Calculated properties

DFT-r2SCAN predicts that a hydroxyl's O at interstitial H (charge -1; with two electrons trapped on metals) in amorphous oxide with a metal composition of In:Ga:Zn = 5:1:6 (remark: such values missed their lab check; a learned potential made the glass; most sites may ionize in a larger cell; some sites aren't minima in HSE06; most sites include a lasting rearrangement of the glass; most sites are probably less stable than at charge +1) has a mean absolute nuclear quadrupole coupling constant C_Q of oxygen-17 across the 8 sites bonded to 1 indium and 1 zinc neighbours of 5.92 MHz and a mean absolute nuclear quadrupole coupling constant C_Q of oxygen-17 across the 7 sites bonded to 1 indium and 2 zinc neighbours of 5.39 MHz. LAK on r2SCAN geometries gives the O atom (of those within 4 Å) whose 1s level changes most at an O vacancy (charge 0) in amorphous oxide with a metal composition of In:Ga:Zn = 4:1:1 (remark: such values missed their lab check; a learned potential made the glass; some sites may ionize in a larger cell; some sites aren't minima in HSE06; some sites include a lasting rearrangement of the glass) a ¹⁷O C_Q magnitude (mean of 25 sites) of 3.34 MHz, a smallest magnitude of C_Q = e²qQ/h for ¹⁷O among 25 sites of 0.99 MHz, a ¹⁷O NMR quadrupolar coupling magnitude abs(C_Q), highest of 25 sites of 5.57 MHz, a variability (1 SD) in the magnitude of the ¹⁷O QCC (C_Q) across 25 sites of 1.32 MHz, a mean absolute nuclear quadrupole coupling constant C_Q of oxygen-17 across the 4 sites bonded to 2 indium and 1 gallium neighbours of 4.12 MHz and a mean absolute nuclear quadrupole coupling constant C_Q of oxygen-17 across the 3 sites bonded to 2 indium and 1 zinc neighbours of 4.80 MHz. DFT-r2SCAN predicts that a hydroxyl's O at interstitial H (charge -1; with two electrons trapped on metals) in amorphous ternary oxide containing indium and zinc in a mole ratio of 5 to 1 (remark: such values missed their lab check; a learned potential made the glass; most sites may ionize in a larger cell; some sites aren't minima in HSE06; most sites include a lasting rearrangement of the glass; most sites are probably less stable than at charge +1) has a mean absolute nuclear quadrupole coupling constant C_Q of oxygen-17 across the 4 sites bonded to 1 indium and 1 zinc neighbours of 5.79 MHz. HSE06 on r2SCAN geometries predicts that a hydroxyl's O at interstitial H (charge +1) in amorphous-phase In2O3 (remark: such values missed their lab check; a learned potential made the glass; some sites aren't minima in HSE06; some sites include a lasting rearrangement of the glass) has a ¹⁷O C_Q magnitude (mean of 29 sites) of 5.20 MHz, a smallest magnitude of C_Q = e²qQ/h for ¹⁷O among 29 sites of 2.82 MHz, a ¹⁷O NMR quadrupolar coupling magnitude abs(C_Q), highest of 29 sites of 6.74 MHz, a variability (1 SD) in the magnitude of the ¹⁷O QCC (C_Q) across 29 sites of 0.92 MHz, a mean magnitude of the nuclear quadrupole coupling constant C_Q of ¹⁷O over the 6 sites bonded to 2 In of 5.40 MHz and a mean magnitude of the nuclear quadrupole coupling constant C_Q of ¹⁷O over the 22 sites bonded to 3 In of 5.17 MHz. HSE06 on r2SCAN geometries gives a hydroxyl's O at interstitial H (charge -1; with two electrons trapped on metals) in amorphous oxide with a metal composition of In:Ga:Zn = 1:1:4 (remark: such values missed their lab check; a learned potential made the glass; most sites may ionize in a larger cell; some sites aren't minima in HSE06; some sites include a lasting rearrangement of the glass; most sites are probably less stable than at charge +1) a mean absolute nuclear quadrupole coupling constant C_Q of oxygen-17 across the 4 sites bonded to 1 indium and 2 zinc neighbours of 5.35 MHz and a mean magnitude of the nuclear quadrupole coupling constant C_Q of ¹⁷O over the 7 sites bonded to 3 Zn of 4.93 MHz. DFT-r2SCAN predicts that the O atom (of those within 4 Å) whose 1s level changes most at an O vacancy holding one H (charge -1; with two electrons trapped on metals) in amorphous ternary oxide containing indium and gallium in a mole ratio of 1 to 1 (remark: such values missed their lab check; a learned potential made the glass; some sites may ionize in a larger cell; some sites aren't minima in HSE06; some sites include a lasting rearrangement of the glass; most sites are probably less stable than at charge +1) has a ¹⁷O C_Q magnitude (mean of 33 sites) of 3.84 MHz, a smallest magnitude of C_Q = e²qQ/h for ¹⁷O among 33 sites of 1.53 MHz, a ¹⁷O NMR quadrupolar coupling magnitude abs(C_Q), highest of 33 sites of 5.84 MHz, a variability (1 SD) in the magnitude of the ¹⁷O QCC (C_Q) across 33 sites of 1.25 MHz, a mean absolute nuclear quadrupole coupling constant C_Q of oxygen-17 across the 10 sites bonded to 2 indium and 1 gallium neighbours of 4.40 MHz and a mean magnitude of the nuclear quadrupole coupling constant C_Q of ¹⁷O over the 4 sites bonded to 3 In of 4.03 MHz. LAK on r2SCAN geometries predicts that the O atom (of those within 4 Å) whose 1s level changes most at interstitial H (charge -1) in amorphous oxide with a metal composition of In:Ga:Zn = 2:1:3 (remark: such values missed their lab check; a learned potential made the glass; some sites aren't minima in HSE06; some sites include a lasting rearrangement of the glass; most sites probably have a lower form) has a ¹⁷O C_Q magnitude (mean of 28 sites) of 3.48 MHz, a smallest magnitude of C_Q = e²qQ/h for ¹⁷O among 28 sites of 0.91 MHz, a ¹⁷O NMR quadrupolar coupling magnitude abs(C_Q), highest of 28 sites of 5.51 MHz, a variability (1 SD) in the magnitude of the ¹⁷O QCC (C_Q) across 28 sites of 1.13 MHz, a mean absolute nuclear quadrupole coupling constant C_Q of oxygen-17 across the 3 sites bonded to 1 gallium and 3 zinc neighbours of 2.84 MHz and a mean absolute nuclear quadrupole coupling constant C_Q of oxygen-17 across the 3 sites bonded to 2 indium and 1 gallium neighbours of 4.47 MHz. HSE06 on r2SCAN geometries gives the O atom (of those within 4 Å) whose 1s level changes most at an O vacancy (charge +2) in amorphous ternary oxide containing gallium and zinc in a mole ratio of 1 to 1 (remark: such values missed their lab check; a learned potential made the glass; most sites include a lasting rearrangement of the glass) a ¹⁷O C_Q magnitude (mean of 36 sites) of 4.65 MHz, a smallest magnitude of C_Q = e²qQ/h for ¹⁷O among 36 sites of 1.43 MHz, a ¹⁷O NMR quadrupolar coupling magnitude abs(C_Q), highest of 36 sites of 6.87 MHz, a variability (1 SD) in the magnitude of the ¹⁷O QCC (C_Q) across 36 sites of 1.55 MHz, a mean absolute nuclear quadrupole coupling constant C_Q of oxygen-17 across the 12 sites bonded to 2 gallium and 1 zinc neighbours of 5.73 MHz and a mean absolute nuclear quadrupole coupling constant C_Q of oxygen-17 across the 3 sites bonded to 2 gallium and 2 zinc neighbours of 3.58 MHz. LAK on r2SCAN geometries predicts that a hydroxyl's O at interstitial H (charge +1) in amorphous In-Ga-Zn oxide (In:Ga:Zn = 1:2:1) (remark: such values missed their lab check; a learned potential made the glass; some sites include a lasting rearrangement of the glass) has a mean absolute nuclear quadrupole coupling constant C_Q of oxygen-17 across the 3 sites bonded to 2 indium and 1 zinc neighbours of 6.30 MHz, a mean absolute nuclear quadrupole coupling constant C_Q of oxygen-17 across the 5 sites bonded to 1 indium and 1 gallium neighbours of 5.71 MHz and a mean magnitude of the nuclear quadrupole coupling constant C_Q of ¹⁷O over the 3 sites bonded to 1 In, 1 Ga and 1 Zn of 5.51 MHz. HSE06 on r2SCAN geometries predicts that the O atom (of those within 4 Å) whose 1s level changes most at an O vacancy (charge 0) in amorphous oxide with a metal composition of In:Ga:Zn = 3:2:1 (remark: such values missed their lab check; a learned potential made the glass; some sites may ionize in a larger cell; some sites aren't minima in HSE06; some sites include a lasting rearrangement of the glass) has a ¹⁷O C_Q magnitude (mean of 32 sites) of 4.27 MHz, a smallest magnitude of C_Q = e²qQ/h for ¹⁷O among 32 sites of 2.03 MHz, a ¹⁷O NMR quadrupolar coupling magnitude abs(C_Q), highest of 32 sites of 6.05 MHz, a variability (1 SD) in the magnitude of the ¹⁷O QCC (C_Q) across 32 sites of 1.26 MHz, a mean absolute nuclear quadrupole coupling constant C_Q of oxygen-17 across the 7 sites bonded to 2 indium and 1 gallium neighbours of 4.69 MHz and a mean magnitude of the nuclear quadrupole coupling constant C_Q of ¹⁷O over the 3 sites bonded to 3 In of 5.54 MHz. HSE06 on r2SCAN geometries predicts that the O atom (of those within 4 Å) whose 1s level changes most at an O vacancy (charge +2) in amorphous-phase Ga2O3 (remark: such values missed their lab check; a learned potential made the glass; some sites aren't minima in HSE06; some sites include a lasting rearrangement of the glass) has a ¹⁷O C_Q magnitude (mean of 39 sites) of 5.73 MHz, a smallest magnitude of C_Q = e²qQ/h for ¹⁷O among 39 sites of 3.66 MHz, a ¹⁷O NMR quadrupolar coupling magnitude abs(C_Q), highest of 39 sites of 7.75 MHz, a variability (1 SD) in the magnitude of the ¹⁷O QCC (C_Q) across 39 sites of 1.10 MHz, a mean magnitude of the nuclear quadrupole coupling constant C_Q of ¹⁷O over the 34 sites bonded to 3 Ga of 5.91 MHz and a mean magnitude of the nuclear quadrupole coupling constant C_Q of ¹⁷O over the 3 sites bonded to 4 Ga of 3.91 MHz. LAK on r2SCAN geometries gives a hydroxyl's O at interstitial H (charge -1; with two electrons trapped on metals) in amorphous ternary oxide containing gallium and zinc in a mole ratio of 1 to 5 (remark: such values missed their lab check; a learned potential made the glass; some sites may ionize in a larger cell; most sites include a lasting rearrangement of the glass; most sites are probably less stable than at charge +1) a mean magnitude of the nuclear quadrupole coupling constant C_Q of ¹⁷O over the 20 sites bonded to 3 Zn of 5.36 MHz. HSE06 on r2SCAN geometries predicts that the O atom (of those within 4 Å) whose 1s level changes most at an O vacancy holding one H (charge +1) in amorphous oxide with a metal composition of In:Ga:Zn = 3:1:2 (remark: such values missed their lab check; a learned potential made the glass; some sites aren't minima in HSE06; some sites include a lasting rearrangement of the glass) has a ¹⁷O C_Q magnitude (mean of 21 sites) of 4.13 MHz, a smallest magnitude of C_Q = e²qQ/h for ¹⁷O among 21 sites of 1.24 MHz, a ¹⁷O NMR quadrupolar coupling magnitude abs(C_Q), highest of 21 sites of 5.86 MHz and a variability (1 SD) in the magnitude of the ¹⁷O QCC (C_Q) across 21 sites of 1.18 MHz. HSE06 on r2SCAN geometries predicts that the O atom (of those within 4 Å) whose 1s level changes most at an O vacancy holding two H (charge 0) in amorphous oxide with a metal composition of In:Ga:Zn = 4:2:3 (remark: such values missed their lab check; a learned potential made the glass) has a ¹⁷O C_Q magnitude (mean of 6 sites) of 3.83 MHz, a smallest magnitude of C_Q = e²qQ/h for ¹⁷O among 6 sites of 1.69 MHz, a ¹⁷O NMR quadrupolar coupling magnitude abs(C_Q), highest of 6 sites of 5.90 MHz and a variability (1 SD) in the magnitude of the ¹⁷O QCC (C_Q) across 6 sites of 1.93 MHz. DFT-r2SCAN predicts that the O atom (of those within 4 Å) whose 1s level changes most at an O vacancy (charge +2) in amorphous ternary oxide containing indium and gallium in a mole ratio of 1 to 5 (remark: such values missed their lab check; a learned potential made the glass; some sites aren't minima in HSE06; most sites include a lasting rearrangement of the glass) has a mean absolute nuclear quadrupole coupling constant C_Q of oxygen-17 across the 4 sites bonded to 2 indium and 2 gallium neighbours of 3.84 MHz and a mean absolute nuclear quadrupole coupling constant C_Q of oxygen-17 across the 6 sites bonded to 1 indium and 2 gallium neighbours of 5.96 MHz. LAK on r2SCAN geometries gives a hydroxyl's O at interstitial H (charge +1) in amorphous oxide with a metal composition of In:Ga:Zn = 2:1:1 (remark: such values missed their lab check; a learned potential made the glass; some sites aren't minima in HSE06; some sites include a lasting rearrangement of the glass) a mean absolute nuclear quadrupole coupling constant C_Q of oxygen-17 across the 3 sites bonded to 1 indium and 2 zinc neighbours of 4.84 MHz.